DFT results

interstitial H near the interface of amorphous HfO2 on amorphous SiO2, 0.4 Å into the amorphous SiO2 from interface 2, bonded to 1 O at charge +1, bonded to 1 Si at charge -1 by HSE06 (remark: one site in one model; the H stays a proton, with its electrons on the stack's own atoms; not converged with the cell's size; its depth differs with its charge; this method missed its lab check) → effective correlation energy U for defect charge q = 0 -2.80 eV
gas-phase ion-pair formation e⁻ + AlCl2(NEtMe) → AlCl(NEtMe)⁺ (rearranged) + Cl⁻ + e⁻ by r2SCAN-D4//ωB97X-D3(BJ) (remark: not checked against measurements) → reaction threshold energy from thermochemistry at 0 K 8.09 eV
rutile germanium dioxide (space group #136), F substituting for O (FO), charge state +1, free-carrier scattering neglected, defect concentration 1 × 10²⁰ cm⁻³ by PBEsol (partly with r2SCAN force constants) + T-matrix and Boltzmann transport (remark: the same calculation in r2SCAN missed its lab check on dopants that give free carriers) → ⟨τph-def⁻¹⟩ at 1.5 THz (mass difference only) 0.00032 ns⁻¹, ⟨τph-def⁻¹⟩ at 2 THz (mass difference only) 0.00099 ns⁻¹, ⟨τph-def⁻¹⟩ at 3 THz (mass difference only) 0.0047 ns⁻¹, ⟨τph-def⁻¹⟩ at 4 THz (mass difference only) 0.013 ns⁻¹, ⟨τph-def⁻¹⟩ at 6 THz (mass difference only) 0.30 ns⁻¹, ⟨τph-def⁻¹⟩ at 8 THz (mass difference only) 3.9 ns⁻¹
amorphous indium-gallium oxide (1:1 In:Ga), O atom (bonded to 1 In and 2 Ga at 1.86 to 2.11 Å), sample 4, generated by quenching, no defect introduced by r2SCAN with semicore states (remark: such values missed their lab check; a learned potential made the glass) → nuclear quadrupole coupling constant C_Q of ¹⁷O 5.44 MHz
an intermediate of the gas-phase ligand exchange HfF4 + BH3 → HfHF3 + BH2F, singlet, with both the old and the new bonds by r2SCAN-D4//ωB97X-D3(BJ) (remark: not checked against measurements) → H − H(separated reactants) at 298 K -75.0 kJ/mol
OH_Se in free-standing monolayer 1T-PtSe₂ by HSE06 (remark: such values missed their lab check) → trap level Et − Ev (0/1+) 0.91 eV, trap depth Ec − Et (0/1+) 1.07 eV, Fermi-level position of the +1/0 charge-state transition, with the vacuum level as zero -5.22 eV, trap level Et − Ev (1−/0) 1.60 eV, trap depth Ec − Et (1−/0) 0.38 eV, Fermi-level position of the 0/-1 charge-state transition, with the vacuum level as zero -4.54 eV
Mo(CH2CHCH2)(CO) adsorbed on Mo(321) by rev-vdW-DF2 (remark: this method missed its lab check) → reaction energy to form it from solid molybdenum and gaseous CH₄, H₂O and H₂ 1.74 eV
wz-AlN:Mg,V with 25% Mg and 12.5% V as percentages of all cation sites, fully relaxed Al₃₀Mg₁₂V₆N₄₈ supercell, one special quasi-random structure by r2SCAN+rVV10 (remark: the gap is narrow, which makes responses unsure) → open-circuit longitudinal sound velocity along the c axis 9.19 km s⁻¹
otherwise H-covered Ge(001)-2×1, band of the symmetric Ge-H stretch of GeH3 bonded to Ge (one mode per cell) at the reacting site before the step GeH3* → GeH* + H2(g) (at the two atoms of one dimer (Ge-GeH3 and Ge-H)), 2.6 nm² cell by PBEsol → harmonic vibrational wavenumber ν̃ 2057 1/cm
InAl7N8 (space group Cm), Ge on Al's site, an ordered alloy, on the 4b site with 4 N neighbours at a mean 1.89 Å by HSE06 (remark: a lower state may be missing; a further charge may be stable; this method missed its lab check) → max. stable charge state q 1 e, lowest thermodynamically stable charge state 0.00 e
gas-phase reaction WCl5 + Si(NH2)(OSiH3)3 → W(NH2)Cl4 + SiCl(OSiH3)3, second reactant: a molecular model of an amino group on oxide; surface modeled: silicon oxynitride by PW6B95-D3(BJ)//ωB97X-D3(BJ) (remark: not checked against measurements; strong spin-orbit coupling is left out) → H(products) − H(reactants) at 298 K -50.3 kJ/mol
gas-phase dissociative electron attachment e⁻ + Zr(OEt) → Zr⁻ + OEt by ωB97M-V//ωB97X-D3(BJ) (remark: not checked against measurements; an atom's spin-orbit lowering may be too small; a structure keeps a stray imaginary mode) → reaction threshold energy from thermochemistry at 0 K 4.42 eV
hexagonal lanthanum oxide, Zn substituting for La (ZnLa), total magnetic moment 0 μB for q = -1 and 1 μB for q = -2 by HSE06 (remark: one charge is never the lowest (negative U); such values missed their lab check) → Franck–Condon shift dFC in charge state -1, from the geometry of charge state -2 1.60 eV
Ir(111), with a quarter layer of O in fcc hollows (2×2), N atom (bonded to 2 C and Hf; N-C 1.36 to 1.46 Å, N-Hf 2.18 Å; one of 2 alike) of intact adsorbed HfCp(NMe2)3, coverage 0.98 per nm² by RPBE ΔSCF on r2SCAN+rVV10 geometries (remark: its lab check passed, but had no case like this) → N 1s BE (vs. EF, one-point calibration to experiment) 397.45 eV
Al(CH₃CH(CH₂)CH₃)2(acac)* → Al(CH₃CH(CH₂)CH₃)(acac)* + CH₃CH(CH₂)CH₃* on the Al/Rh-terminated RhAl(110) surface, acac: acetylacetonate by harmonic transition-state theory on RPBE//rev-vdW-DF2 (remark: only an estimate, as no saddle converged) → log10 of the backward rate constant in site⁻¹ s⁻¹ at 300 °C and unit coverages 1.3, log10 of the reactive sticking probability at 300 °C -23.5
gas-phase reaction InMe2(OSiH3) → InMe2 + OSiH3 by a collision-limit estimate on CCSD(T)//PBE0-D3(BJ) (remark: not checked against measurements) → upper bound on log10(k∞/s⁻¹) at 200 °C -28.9, upper bound on log10(k∞/s⁻¹) at 300 °C -20.6, upper bound on log10(k∞/s⁻¹) at 400 °C -14.8
reaction Rh(CH₂CHCH₂)₃* + H* → Rh(CH₂CHCH₂)₂* + CH₃CHCH₂* on Rh(111) precovered with 12.7 H per nm², supercell area of 1.57 nm² by optB88-vdW//rev-vdW-DF2 (remark: the same calculation in rev-vdW-DF2 missed its lab check on clean surfaces' barriers; the path may rise further; only an estimate, as no saddle converged) → activation barrier with respect to the separately adsorbed reactants 0.46 eV
thermal ALD of Ni2Si on Ni-terminated δ-Ni2Si(100) (axes b < a < c) from NiCp(NO), then SiHCl3, then H2, doses: 10 Pa for 2 s then 100 Pa for 10 s then 100 Pa for 10 s, with 5 s purges by a mean-field microkinetic model on optB88-vdW//rev-vdW-DF2 (worse than guessing on published processes) (remark: this model missed its lab check; the precursor already loosens a ligand as it lands; the model has no sink for the precursor's carbon, so any that stays limits growth; some by-products' volatility is assumed; self-limited growth; the amount may depend on the film's assumed reach) → net Ni growth per cycle at 200 °C 2.9 atoms/nm², net Si growth per cycle at 200 °C 1.4 atoms/nm², net Ni growth per cycle at 300 °C 9.8 atoms/nm², net Si growth per cycle at 300 °C 4.9 atoms/nm², net Ni growth per cycle at 400 °C 6.7 atoms/nm², net Si growth per cycle at 400 °C 3.3 atoms/nm²
sphalerite zinc telluride, Si substituting for Te (SiTe) by HSE06 → closest silicon–zinc distance, charge state 0 2.36 Å, Si off-site displacement, q = 0 0.22 Å, closest silicon–zinc distance, charge state -1 2.34 Å, Si off-site displacement, q = -1 0.09 Å, closest silicon–zinc distance, charge state -2 2.32 Å, Si off-site displacement, q = -2 0.03 Å
hexafluoroacetylacetone (enol) adsorbed on α-cristobalite SiO2(101) with 4.9 single silanols per nm², non-dissociative adsorption, θ = 0.61 nm⁻² by HSE06-D3//r2SCAN+rVV10 (remark: the same calculation in r2SCAN+rVV10 missed its lab check) → adsorption energy E_ads (negative = exothermic) -0.64 eV
Si (silicon) (space group #227), Sc on Si's site at the coherent twin boundary on (111), charge state -1 by r2SCAN (VASP) (remark: not checked against measurements; a lower structure may be missing) → segregation energy at the site closest to the fault plane (negative = bound) -0.037 eV, ΔE_seg (most favorable site near the fault, negative = segregation favored) -0.137 eV
gas-phase dissociative electron attachment e⁻ + GaPhCl2 → GaCl2⁻ + Ph by B2GP-PLYP-D3(BJ)//ωB97X-D3(BJ) (remark: not checked against measurements) → reaction threshold energy from thermochemistry at 0 K 0.74 eV
metal–ferroelectric–metal stack (P4mm BaTiO₃ (001) film, TiN (001) electrodes, short-circuited), 16 cation planes thick, ending in TiO2 below and BaO above, rock-salt TiN strained to fit the film, abrupt single-domain model, polarized toward the top interface, at the interface that the polarization points toward by r2SCAN+rVV10 (remark: not checked against measurements; the electrode is strained by up to 6.1%) → areal density of contacts between barium in the film and titanium in the electrode 31.8 per nm², shortest distance from a film barium atom to an electrode titanium atom 3.11 Å, mean contact distance d(Ba_film–Ti_electrode) 3.88 Å, areal density of contacts between barium in the film and nitrogen in the electrode 25.4 per nm², shortest distance from a film barium atom to an electrode nitrogen atom 3.38 Å, mean contact distance d(Ba_film–N_electrode) 3.40 Å
gaseous TiF2(NH3)⁻, doublet, anion of: amminedifluorotitanium by ωB97X-D3(BJ) → E_ZPE 1.092 eV, harmonic wavenumber of the lowest-frequency vibration 64 1/cm, highest ν_harm 3433 1/cm
Cu self-adatom on Cu(100) with 25 at.% Ru in the outermost layer by RPBE (remark: the same calculation in r2SCAN+rVV10 missed its lab check on metal adatoms; the slab's magnetism may be an artefact; the added element's arrangement is assumed) → E_ads (vs. isolated atom, negative = bound) -2.742 eV
O–Cd pair (neutral atoms, isolated), different orbitals for different spins, lowest state found by scalar-relativistic Hartree-Fock (remark: unlike r2SCAN's) → net number of unpaired spins at a separation of 1.8 Å 2
amorphous Si3N4 with 4.3 NH2 and 4.3 NH per nm², reaction [C7H5O2]* + MoCl5 → Cl* + [C7H5O2]MoCl4 at a full inhibitor layer of benzoic acid (bound by PhCOOH + NH2* → C7H5O2* + NH3; 4.3 per nm²), less one molecule per cell,, 1.16 nm² cell by rev-vdW-DF2//r2SCAN+rVV10 (remark: not checked against measurements; its edge-sharing tetrahedra may be unusually reactive; one patch of a glass that a learned potential made; the slab has a lower form) → energy of the transition state with respect to the separated reactants 1.54 eV, activation energy Ea referenced to the adsorbed state 2.15 eV, reaction energy from the separated reactants to the adsorbed products -0.23 eV, overall reaction energy, separated reactants to separated products 0.13 eV
LuPd₂Si₂ (space group #139), r2SCAN-optimized geometry by PBEsol + Boltzmann transport with a constant mean free path (remark: not checked against measurements) → transverse orbital magnetoresistance Δρ/ρ at Bλ = 100 T nm (averaged over three axes) 0.77 %, transverse orbital magnetoresistance Δρ/ρ at Bλ = 1000 T nm (averaged over three axes) 27 %, longitudinal orbital magnetoresistance Δρ/ρ at Bℓ = 100 T nm, averaged over three axes 0.34 %, longitudinal orbital magnetoresistance Δρ/ρ at Bℓ = 1000 T nm, averaged over three axes 13 %
N_S in free-standing puckered monolayer GeS by r2SCAN+rVV10 (remark: not checked against measurements) → E_f(q=0), references N₂ gas and α-S 1.89 eV
Pt₂Si (diplatinum silicide) (space group #139), Si vacancy (VSi) by LAK + defect scattering theory (remark: not checked against measurements; spin-orbit coupling would change it) → average residual resistivity per at.% over crystal directions, dilute limit 5.45 μΩ cm per at.%
excess oxygen atom in a-Ta₅₀N₃₂O₁₈, ensemble average over cells, tunneling effects ignored by PBEsol + harmonic transition-state theory on rescaled r2SCAN geometries and vibrations (remark: not checked against measurements; the chain of hops may not join up in DFT; exchange with the host's own atoms wasn't searched, and may be easier; for H in metallic glasses such barriers are mostly above the measured ones; a learned potential made the glass; may be off by several orders of magnitude) → log₁₀(D/m² s⁻¹) at 25 °C -48.7, log₁₀(D/m² s⁻¹) at 100 °C -40.2, log₁₀(D/m² s⁻¹) at 400 °C -25.2
a-Al₂O₃ with a surface OH coverage of 7.2 per nm², reaction [C2F3O2]* + Mo(CO)6 → [C2F3O2]Mo(CO)5* + CO at a full inhibitor layer of CF3COOH (bound by CF3COOH + OH* → C2O2F3* + H2O; 3.6 per nm²), less one molecule per cell,, 1.11 nm² slab cell, gas phase at 10 Pa by transition-state theory on HSE06-D3(BJ)//r2SCAN+rVV10 (remark: not checked against measurements; one patch of a glass that a learned potential made; the slab has a lower form; with estimated vibrations) → Arrhenius activation energy Ea with the adsorbed state as initial state, T = 250 °C 1.55 eV, log10[k(250 °C)/s⁻¹] for the adsorbed precursor state reacting -2.0, log10 of the backward rate constant (s⁻¹) at 250 °C 11.1, log10 of the reactive sticking coefficient at 250 °C -10.0